Simulation summary

PBE0-D3(BJ)/SMD//B3LYP-D4 gives the aqueous oxidation of the Ge-Ge bond of Ge(OGeH3)3-GeH3 (a cluster model of germanium under its native oxide) by HO2⁻ (3 further explicit waters, etchant at 1 mol/L, multistep oxidation) (remark: this method missed its lab check) a Gibbs energy change ΔG for forming the prereaction complex from the separated reactants at 25 °C of 16.0 kJ/mol, a ΔG‡(TS1) vs. separated reactants (Ge–O formation, 25 °C) of 28.3 kJ/mol, a relative Gibbs energy of the intermediate adduct (25 °C, separated reactants taken as zero) of 13.8 kJ/mol, a G(TS2) − G(separated reactants) at 25 °C (TS2: Ge–O formation, Ge–Ge and O–O cleavage) of 63.5 kJ/mol and a relative free energy of the product complex (PC) at 25 °C, with the sum of the isolated reactants set to zero of -346.3 kJ/mol.
DFT-PBEsol gives the band of the antisymmetric Si-Cl stretch of Cl bonded to Hf and Si (mixed with the antisymmetric Hf-O stretch of O bonded to three Hf and Si; antisymmetric Hf-O stretch of OH bonded to two Hf; one mode per cell) at the reacting site after the step O-H* + SiCl4 → O-SiCl3* + HCl on hydroxylated monoclinic HfO2(-111), with 2.3 terminal OH and 2.3 bridging OH per nm² (1.3 nm² cell) (remark: such values missed their lab check in r2SCAN+rVV10; the product may have lower forms; less sure, as it couples to atoms that were held) a wave number (harmonic) of 427 cm-1.
LAK ΔSCF on r²SCAN geometries gives an In atom (with a share of the trapped electrons; neighbours O at 2.09, 2.11, 2.16 and 2.56 Å; nearest metal In at 2.79 Å; 4.7 Å from the defect) at interstitial H (charge -1; as a hydroxyl; nearest metals Ga at 2.6 Å, In at 2.7 Å, In at 2.9 Å, In at 2.9 Å and Ga at 2.9 Å) in amorphous In-Ga-O with In:Ga = 1:1 (remark: not checked against measurements; a learned potential made the glass; metals trap two of the electrons, and in HSE06 such forms are almost never as stable as charge +1; without the cell's charged background, about 0.2 eV higher per unit of positive charge) a ΔE_B(In 3d) with respect to the pristine-film In average of -0.33 eV.
DFT-HSE06 gives the S_O–As_Si complex in alpha-quartz silica (#154) (charge 0, spin 1/2, about C1 symmetry, nucleus: O with 1 Si at 1.63 Å and 1 As at 1.75 Å, 3.2 Å from the atom with the most spin) a N_p↑ − N_p↓ in the atom's PAW sphere of 0.018 electrons.
r²SCAN+rVV10 gives the band of the bend of OH bonded to two Al (mixed with the rock of CH3 bonded to Al; the 2nd highest in wavenumber of 3 such; 2 modes per cell) at the reacting site after the step O-SiMe3* + Al2Me6 → O-Al2Me5* + SiMe4 (earlier: SiMe3(NMe2) binds at O-H and loses NMe2 as HNMe2) on hydroxylated alpha-Al2O3 (0001) carrying 15.3 × 10¹⁴ bridging OH/cm² (1.4 nm² cell) (remark: not checked against measurements; the product may have lower forms; less sure, as it couples to atoms that were held) an integrated IR absorption intensity per cell, polarised along the surface normal of 7.6 km/mol.
TASK predicts that an O vacancy with added 2 H near the interface of amorphous La2O3 on amorphous HfO2 (0.5 Å into the amorphous HfO2 from interface 1) (remark: one site in one model; a metastable level in HSE06; the glass itself may hold the carrier; the same calculation in HSE06 missed its lab check) has a thermodynamic charge-state transition energy (-1/-2) measured from the valence band top of amorphous La2O3 of 3.99 eV.
DFT-HSE06 predicts that the oxygen vacancy with added NH near the interface of monoclinic HfO2(001) on amorphous SiO2 (0.7 Å into the monoclinic HfO2 from interface 1) (remark: one site in one model; the passivant doesn't stay bonded at the defect; this method missed its lab check) has an isotropic part of the 14N hyperfine tensor at the atom with the largest spin, charge state +3 of 32.8 MHz.
DFT-r2SCAN gives a free-standing 1.35 nm diameter [010] nanowire of PtSi (Pnma) (34 atoms per repeat, as Pt17Si17) (remark: this method missed its lab check on elements' work functions) a work function Φ of 4.87 eV.
rev-vdW-DF2 gives the band of the antisymmetric deformation of SiH3 bonded to Si (2 modes per cell) at the reacting site after the step SiH3CH3(g) → SiH3* + CH3* (at the two atoms of one dimer (bare Si and bare Si)) on otherwise H-terminated Si(001)-2×1 (2.4 nm² cell) (remark: the product may have lower forms) an intensity-weighted harmonic frequency ΣI_iω_i/ΣI_i of 906 cm-1.
ωB97X-D3(BJ) predicts that the gas-phase ligand exchange Al(N(CH3)2)3 + Si2H6 → AlH(N(CH3)2)2 + CH3N(CH3)SiH2SiH3 has an internuclear separation of the reacting Al–N bond in the first reactant of 1.78 Å, a MBO(Al–N) for the reacting bond in the first reactant of 1.11, a q(Al) (Hirshfeld, reactant 1) of 0.58 e, a R_Si–H (reacting bond in reactant 2) of 1.49 Å, a MBO of the reacting Si–H bond in reactant 2 of 0.95 and a Hirshfeld charge of the reacting Si atom in the second reactant of 0.2 e.
r²SCAN+rVV10 gives Sb_3/(2×2)-O/Ru(0001) (θ_O = 0.25 ML, O at hcp sites) (unreacted with the surface) (remark: this method missed its lab check; the slab's magnetism may be an artefact) a total energy difference, heaped or upright configuration minus flat-lying configuration of 2.61 eV.
DFT-HSE06 predicts that Se_C in carbon (#227) (charge +1, spin 1/2, about Cs symmetry, nucleus: Se with 4 C at 1.79 to 1.84 Å, part of the defect and with the most spin) has a site spin magnetisation (Voronoi-cell integration) of 0.257 electrons, a l = 0 projected spin population in the atom's PAW sphere of 0.043 electrons, a N_p↑ − N_p↓ in the atom's PAW sphere of 0.098 electrons and a d-orbital spin population in the atom's PAW sphere of 0.088 electrons.
r²SCAN+rVV10 gives cobalt at the coincidence interface joining Mo(110) to a graphene bilayer (substituting on the most compressed Mo site, one solute atom per 1.12 nm², matched at 16:22 surface cells, rotated by 6.2°, graphene strained by -0.1% and -2.6%) (remark: not checked against measurements; an idealized interface, with no sites tried inside the graphene) an E_seg vs. substitutional solute in bulk Mo (E_seg < 0: segregation favored) of -0.49 eV.
r²SCAN+rVV10 predicts that one H2 molecule in HfAl2O5 glass (at one cell's lowest site, centred 2.39 Å from the nearest atom of the undisturbed glass, closest contact H to O 2.16 Å, at rest) (remark: a learned potential made the glass; for the intact gas, which may also react with the glass) has a highest harmonic frequency of the guest (host atoms fixed) of 4300 cm-1, a harmonic wavenumber ν̃ of the 2nd highest guest mode in a rigid glass matrix of 610 cm-1, a guest harm. vib. freq. (3rd highest, glass fixed) of 570 cm-1, an ω_harm of the guest (4th highest mode, fixed host) of 470 cm-1, an ω_harm of the guest (5th highest mode, fixed host) of 420 cm-1 and an ω_harm of the guest (6th highest mode, fixed host) of 220 cm-1.
optB88-vdW//rev-vdW-DF2 gives the reaction CH2CHN(CH2)CH2* → CH2CHNCH2* + CH2* on Al-terminated Ni2Al3(10-11) (remark: the same calculation in rev-vdW-DF2 missed its lab check) a transition-state energy relative to the adsorbed reactant of 1.54 eV.
PBEsol on HSE06 geometries predicts that Ir_i in beta-silicon nitride (charge +1, spin 1, about S6 symmetry, nucleus: Si with 4 N at 1.72 to 1.76 Å, 3.47 Å from the atom with the most spin, mean of 6 alike) (remark: the isotropic part lacks core polarization) has an A_iso(²⁹Si) of 1.63 MHz and a ²⁹Si anisotropic hyperfine parameter b (with A∥ = a + 2b) of -0.29 MHz.
DFT-PBEsol gives vanadium nitride (#225) (in tension along [110], other stresses relaxed) (remark: the same calculation in r2SCAN missed its lab check; in r2SCAN the structure is unstable, or nearly so, even before it's strained; earlier instabilities weren't tested) an ideal tensile strength (first maximum of the true stress) of 59.3 GPa.
DFT-HSE06 predicts that the Ca_Ga–C_O complex in monoclinic gallium oxide (charge 0, spin 1/2, on the O site with 3 Ga at a mean 1.91 Å and the Ga site with 6 O at a mean 2.00 Å, about C1 symmetry, nucleus: C with 1 O at 1.42 Å, 2 Ga at 1.95 to 2.06 Å and 1 Ca at 2.58 Å, part of the defect and with the most spin) has a ¹³C isotropic hyperfine parameter a_iso of 95.3 MHz, an axial component b of the carbon-13 hyperfine tensor (A∥ = a + 2b) of 67.4 MHz, a site spin magnetisation (Voronoi-cell integration) of 0.713 electrons, a l = 0 projected spin population in the atom's PAW sphere of 0.026 electrons and a N_p↑ − N_p↓ in the atom's PAW sphere of 0.361 electrons.
r²SCAN-D4/SMD//B3LYP-D4 with no outer waters predicts that the aqueous conversion of [Zr(C4H4O4)(OH)2(H2O)2] (distorted octahedral, singlet, ligand bound by 2 carboxyl O) to [Zr(C4H5O4)(OH)3(H2O)2] (octahedral, singlet, ligand bound by 1 carboxyl O, protonated at carboxyl O) (balanced by liquid water; ligand, in any protonation state: succinate) (remark: not checked against measurements) has a standard ΔG at 25 °C of -6.4 kJ/mol.
PBEsol ΔSCF on r²SCAN+rVV10 geometries gives a surface Zn atom (bonded to 3 O, and to N of the adsorbate; 1.3 Å below the adsorbate-free surface's top heavy atom) beside intact adsorbed HNMe2 on hydroxylated wurtzite ZnO(0001) with a bridging OH density of 5.6 × 10¹⁴ cm⁻² (coverage 0.92 per nm²) (remark: the slab has an unscreened polarization field; the slab's own field lowers the top's lines by roughly 0.2 eV against the substrate's; its calibration, in a metal, may not carry over; a bond of the surface opens) a Zn 2p3/2 core ionization energy (relative to the vacuum level of the surface with no adsorbate, calibrated using one experimental peak) of 1024.25 eV.
DFT-HSE06 gives Y_Hf near the a-HfO2/a-InGaZn4O7 interface (0.7 Å into the amorphous HfO2 from interface 1, at a site bonded to 5 O) (remark: one site in one model; involves a charge at which the stack's own anions bond to each other; this method missed its lab check; includes rebonding) a ΔQ between the relaxed geometries of charge states +1 and -1 of 12.6 amu^½ Å.
DFT-r2SCAN predicts that an O atom (neighbours Ga at 1.91 Å (which has 3 O), In at 2.20 Å (6 O), In at 2.25 Å (6 O), In at 2.27 Å (6 O); 2.53 Å from the defect) at an O vacancy with one H 2.0 Å away (charge -1; as H on metal; the missing O was bonded to 3 In and 1 Ga; the metals nearest to the vacant site are Ga at 1.8 Å, In at 1.8 Å, In at 2.2 Å, In at 2.4 Å and Ga at 3.8 Å) in amorphous In-Ga-Zn oxide (In:Ga:Zn = 3:2:1) (remark: such values missed their lab check; a learned potential made the glass; it may ionize in a larger cell; metals trap two of the electrons, and in HSE06 such forms are almost never as stable as charge +1; the sign means little, as η is near 1) has a ¹⁷O QCC (C_Q) of 1.64 MHz and an asymmetry η_Q of the quadrupole coupling tensor of 0.86.
DFT-PBEsol gives Ti/V(110) (single adatom) (remark: the same calculation in r2SCAN+rVV10 missed its lab check on metal adatoms) an E_b of the adatom relative to the free atom (negative = bound) of -5.447 eV.
DFT-r2SCAN gives Zn-substituted 3C-SiC (F-43m, 1.56% of the C sublattice, dopant concentration 7.6×10²⁰ cm⁻³) (periodic array of neutral dopants, at the undoped r2SCAN lattice, no spin-orbit coupling) (remark: not checked against measurements) a magnetic moment per dopant atom of 2.02 Bohr magnetons, a magnetic moment of the zinc atom of 0.39 Bohr magnetons and a mag. moment on the atoms bonded to Zn of 0.41 Bohr magnetons.
r²SCAN+rVV10 gives the ligand transfer F* + AlCl(CH3)2 → CH3* + AlFCl(CH3), which hands CH3 to the added Ga atom (originally bonded to 6 F) on GaF3(01-12) with one added GaF3 unit (2.01 nm² cell) (remark: not checked against measurements) an energy of the lowest-energy bound state located relative to the separated reactants of -3.74 eV and a ΔE_rxn from the most strongly bound state found to the separated products of 2.28 eV.
r²SCAN+rVV10 gives a parallel bilayer of MgCl2 on SnS2 with its upper layer shifted 5/6 of the cell's long diagonal from AbC CaB stacking (sites lettered from the bottom, anions in capitals, strained to a common lattice, AbC AbC is at 1/3) (remark: not checked against measurements) an E − E(AbC AbC) of 33.38 meV per unit cell, a d_int (distance between the layers' facing atomic planes) of 3.491 Å and a Δφ (electrostatic potential in vacuum, above minus below) of 51.3 mV.
PBEsol (partly with r²SCAN force constants) + T-matrix and Boltzmann transport gives Mo_Al in wurtzite aluminum nitride (#186) (charge -1, 4 unpaired electrons, no free-carrier scattering, 1e20 defects/cm³, averaged over directions) (remark: the same calculation in r2SCAN missed its lab check on dopants that give free carriers; the defect's scattering is probably a little low; leaves out scattering by the defect's spin or reorientation; rough, as an atom is too loosely held to be harmonic; rough, as its distortion may be an artifact of one k-point) a 300 K lattice thermal conductivity with phonon MFPs boundary-limited to 20 nm of 26.4 W/m-K, a 300 K lattice thermal conductivity with phonon MFPs boundary-limited to 100 nm of 50.7 W/m-K and a 300 K lattice thermal conductivity with phonon MFPs boundary-limited to 1000 nm of 72.1 W/m-K.
a mean-field microkinetic model on rev-vdW-DF2 (worse than guessing on published processes) gives thermal ALD of CoSi2 on Co/Si-terminated CoSi2(110) from Co(CO)3(NO), then SiH2I2 (doses: 10 Pa for 2 s then 100 Pa for 10 s, with 5 s purges) (remark: this model missed its lab check; the model has no sink for the precursor's carbon, so any that stays limits growth; some by-products' volatility is assumed; saturation is unsure, as dense layers rebuild the surface; no growth of CoSi2, with solid Si3N4 favoured; that may be false, as this functional puts deposition too far uphill; not yet steady) a net Co gain per ALD cycle at a substrate temperature of 100 °C of 0.0060 atoms/nm², a net Si gain per ALD cycle at a substrate temperature of 100 °C of 0.012 atoms/nm², a net Co gain per ALD cycle at a substrate temperature of 400 °C of 0.013 atoms/nm² and a net Si gain per ALD cycle at a substrate temperature of 400 °C of 0.027 atoms/nm².
PBE0-D3(BJ)//ωB97X-D3(BJ) gives the gas-phase abstraction Ru(CH3)Cp(CO)2 + CH3 → Ru(CH2)Cp(CO)2 + CH4 (remark: the same calculation in ωB97M-V missed its lab check on activation energies) an activation enthalpy ΔH‡ at 298 K for the doublet pathway from isolated reactants of 29.8 kJ/mol.
HSE06 on r²SCAN geometries gives an O atom (bonded to 1 In and 2 Ga; 2.83 Å from the defect) at interstitial H (charge -1; as H on metal; nearest metals Ga at 1.5 Å, Ga at 2.6 Å, Ga at 2.7 Å, In at 2.8 Å and Ga at 3.1 Å) in amorphous In-Ga-O with In:Ga = 1:5 (remark: such values missed their lab check; a learned potential made the glass; usually not the lowest form at this charge; includes a lasting rearrangement of the glass) a ¹⁷O QCC (C_Q) of 3.28 MHz.
HSE06 on r²SCAN geometries gives Ga interstitial in a-Al3O3N (charge +3, Fermi level at mid-gap, mean over cells' lowest sites) (remark: not checked against measurements; a learned potential made the glass) a solution energy relative to a free Ga atom of -1.08 eV.
HSE06 on r²SCAN geometries predicts that an O atom (bonded to 2 Ga and 1 Zn; 2.64 Å from the defect) at an O vacancy with one H 3.8 Å away (charge -1; as H on metal; the missing O was bonded to 3 Ga; the metals nearest to the vacant site are Ga at 1.4 Å, In at 2.1 Å, Zn at 2.4 Å, Ga at 3.3 Å and Ga at 3.4 Å) in amorphous In-Ga-Zn-O (In:Ga:Zn = 1:3:2) (remark: such values missed their lab check; a learned potential made the glass; metals trap two of the electrons, and in HSE06 such forms are almost never as stable as charge +1) has a ¹⁷O QCC (C_Q) of 4.98 MHz.